First-principles data

Formula; Space group; System; Theory; Remark; Result
MgVCo2; P4/mmm, tetragonal; (110) face, d_slab = 6.1 Å; DFT-r2SCAN; doubtful; "average nearest-neighbor distance ⟨dNN⟩ 2.441 angstrom; z_max − z_min of the slab's atomic positions 4.607 angstrom; shortest interatomic distance d_min 2.299 angstrom"
Al4PAs2Sb; I-4, tetragonal; -; DFT-PBEsol; -; volume 24 Å3/atom
sudovikovite (platinum(IV) selenide); -; Pb on the Pt site, 1/9 substitution; DFT (LDA); -; density of electronic states g(E) within roughly 0.4 eV on either side of the Fermi level 0.209 states/eV per atom
Sb2Te5; -; neutral Sb-on-Te antisite (4-fold site) in a sheet, 35-atom cell; DFT-PBEsol; doubtful; net μ_spin per cell 0.956 μ_B
NiIn3; P42/mnm, tetragonal; (100) face, d_slab = 16.9 Å; HSEsol; -; density of electronic states g(E) within roughly 0.2 eV on either side of the Fermi level 0.366 states/eV per atom
MgNi2AsO6; R3, rhombohedral; Si on the As site, 1/4 substitution; OFR2; doubtful: it includes the strain energy of another functional's geometry; substitution energy E_sub -3.9 eV
Ca6IrAg5; C2/m, monoclinic; Cd on the Ag site (next to 8 Ca), 1/15 substitution; DFT (LDA); doubtful: it includes the strain energy of another functional's geometry; substitution energy E_sub 0.0 eV
TaNb7C4; P-1; far pair; MACE-MPA-0 (machine-learned potential); doubtful: the cells may differ in a second way, such as a distortion that only some of them made, so their differences needn't come from the stated change; E_int of the pair (< 0 for attraction) -0.009 eV